| formula | case | theory | remark | potential energy V (zero for the slab at rest with the projectile far away) [eV] |
|---|---|---|---|---|
| Si(100)-(2×1), with one F on each dimer atom | one impact of a neutral 25 eV Ar atom, incident along the normal, on a line that passes 1.28 Å from F 1.5 Å above the top and 1.26 Å from Si at the top, slab at 0 K, at the moment of the greatest force on the projectile | r²SCAN | not checked against measurements; one trajectory, not a mean | 4.51 |
| bare W(100) surface | one impact of a neutral 8 eV He atom, incident along the normal, on a line that passes 0.19 Å from W 1.5 Å below the top and 0.21 Å from W 4.7 Å below the top, slab at 0 K, at the moment of the greatest force on the projectile | r²SCAN | not checked against measurements; one trajectory, not a mean | 7.35 |